Formula, Space group, Case, Theory, Remark, Result
monoclinic K₃NpSn₂Te₆, "C2/m, no. 12", -, r2SCAN+rVV10, -, ΔE_hull 43 meV per atom
monoclinic RbK₂CrF₈, "P2/m, no. 10", -, r2SCAN+U, -, local magnetic moment on Cr 1.62 μB
monoclinic CuAuZn₃, "P2₁/m, no. 11", -, r2SCAN meta-GGA, -, unsigned quadrupole coupling constant (QCC) of Au 182 MHz; highest NQR transition frequency for Au 95.6 MHz
rutile titanium dioxide, "P4₂/mnm, no. 136", Mg(Ti) defect, r2SCAN with HSE06 band edges, further charges may be stable, transition level (0/2-) above Ev 0.23 eV